DFT results

| formula | case | method | remark | core-level Cu 2p3/2 binding energy (from the Fermi level, calibrated to one measured line) [eV] | core-level Cu 2p3/2 binding-energy shift (relative to the substrate's own line) [eV] |
|---|---|---|---|---|---|
| clean Cu(111) surface | surface Cu atom (bonded to 9 Cu, and to O of the adsorbate; 0.1 Å above the adsorbate-free surface's top heavy atom) beside intact adsorbed benzaldehyde, coverage 1.14 per nm² | PBEsol ΔSCF on r2SCAN+rVV10 geometries | its lab check passed, but had no case like this | 932.54 | -0.27 |